[PET-OMAD-S (machine-learned potential)] tetragonal Na2CsNbO4 (I-42m), -3% equibiaxial strain in (001) (remark: without LO-TO splitting): highest zone-center phonon = 796 cm-1
[DFT-LDA] monoclinic ZnInF5 (C2/c): volume = 13.1 Å³/atom